1. CeNiAl2 (space group Cmcm): optB86b-vdW+U+SOC average DOS within approximately ±0.2 eV of the Fermi level 2.146 states/eV per atom, highest spin magnetic moment among all atomic sites 0.467 μB, largest single-atom μ_orb (magnitude) 0.592 μB
2. SrZn2Sn2 (space group P2_1/m): DFT-PBEsol average DOS within approximately ±0.2 eV of the Fermi level 0.196 states/eV per atom
3. Fe2Pd3Ni3 (space group Pmmm), under biaxial strain of -1% in the (001) plane: r2SCAN+rVV10 average DOS within approximately ±0.2 eV of the Fermi level 0.601 states/eV per atom, spin polarisation in the vicinity of the Fermi level -56.04 %, highest spin magnetic moment among all atomic sites 3.406 μB, M_orb for the most magnetic atomic species 0.048 μB, E_strained − E_unstrained 2.220 meV/atom, average of the two in-plane principal stresses (tension taken as positive) -2.824 GPa
4. Au4Ni3 (space group Cm): v2-sregTM average DOS within approximately ±0.2 eV of the Fermi level 0.901 states/eV per atom, spin polarisation in the vicinity of the Fermi level -57.34 %, highest spin magnetic moment among all atomic sites 0.538 μB
5. La4NiPt3Sn2 (space group Cm), under biaxial strain of +2% in the (010) plane: WC average DOS within approximately ±0.2 eV of the Fermi level 0.665 states/eV per atom
6. Sn3Se4 (space group C2/m): DFT-PBEsol average DOS within approximately ±0.2 eV of the Fermi level 0.387 states/eV per atom
7. PuGa2 (space group P6/mmm), under biaxial strain of +0.75% in the (11-20) plane: mTASK average DOS within approximately ±0.2 eV of the Fermi level 0.846 states/eV per atom, mean Fermi speed 2.530 10⁵ m/s, spin polarisation in the vicinity of the Fermi level 60.84 %, highest spin magnetic moment among all atomic sites 5.648 μB
8. CuCo5 (space group Cmmm), under biaxial strain of +2.25% in the (100) plane: DFT-HSE06 (remark: doubtful: the cells may be in different spin or electronic states, so their differences needn't come from the stated change) average DOS within approximately ±0.2 eV of the Fermi level 0.316 states/eV per atom, spin polarisation in the vicinity of the Fermi level -37.41 %, highest spin magnetic moment among all atomic sites 2.123 μB